Compound & System & Functional & Remark & Isotropic ¹³C hyperfine coupling constant [MHz] & Dipolar ¹³C hyperfine coupling constant T (A∥ = a$_{iso}$ + 2T) [MHz] & Atomic spin population (Voronoi partitioning) [electrons] \\
\hline
4H-silicon carbide & cobalt in an interstitial position (Co$_{i}$), 4H polytype, charge 0, spin 1/2, about Cs symmetry, nucleus: C with 4 Si at 1.88 to 1.89 Å, 4.76 Å from the atom with the most spin, mean of 2 alike & DD-PBE0 on HSE06 geometries & this charge is never the stable one & 4.85 & 1.16 & 0.009 \\
cubic diamond (carbon) & copper substitutional (CuC), charge 0, spin 3/2, about Td symmetry, nucleus: C with 3 C at 1.50 Å and 1 Cu at 1.79 Å, 1.79 Å from the atom with the most spin, mean of 4 alike & DD-PBE0 on HSE06 geometries & - & 20.7 & 15.2 & 0.370 \\